DFT results

r2SCAN+rVV10 run on RbLiTiTe3 (P21/m, monoclinic) finished: closest Li–Te contact distance = 2.70 Å, closest Ti–Te contact distance = 2.72 Å, closest Rb–Te contact distance = 3.59 Å
r2SCAN+rVV10 run on Y2SnP (R-3m, rhombohedral) finished: bare plasma frequency ω_pl = 3.68 eV, r.m.s. Fermi speed = 6.57 ×10⁵ m/s, product of resistivity and mean free path = 24.5 ×10⁻¹⁶ Ω m², lowest free-carrier plasma energy = 2.31 eV, ħω_p (max) = 4.19 eV, resistivity scaling figure of merit ρλ for the best axis = 19.7 ×10⁻¹⁶ Ω m²
r2SCAN meta-GGA run on Au2ZnIn (Pmmn, orthorhombic) finished: In 5p orbital occupancy per atom = 2.3, In 5p-band center vs. E_F (occupied states) = -3.57 eV
r2SCAN meta-GGA run on Lu3O2F5 (Pnma) finished: F 2p orbital occupancy per atom = 5.6, barycentre of the filled part of the F 2p band referenced to the valence band edge E_v = -3.92 eV
r2SCAN meta-GGA run on AgAu2Zn5 (I4/mmm, tetragonal) finished: L* value = 87, color coordinate a* = 2, CIELAB b* = 1, C* = 2
r2SCAN+rVV10 run on C12H10Br3N2Sb (P-1, triclinic) finished: energy separation ΔE to the next valence band = 0.23 eV
r2SCAN+rVV10 run on Pb2UCl8 (C2/m, monoclinic) finished: μ_U = 1.86 μ_B
r2SCAN+rVV10 run on SrCaPb2Cl8 (P2/m) finished: strontium electric field gradient (V_zz) = 3.49 ×10²¹ V/m², EFG asymmetry (Sr) = 0.47, magnitude of the Sr quadrupole coupling constant = 25.7 MHz, highest zero-field quadrupole resonance frequency of the Sr nuclei = 4.21 MHz, calcium electric field gradient (V_zz) = 0.91 ×10²¹ V/m², EFG asymmetry (Ca) = 0.60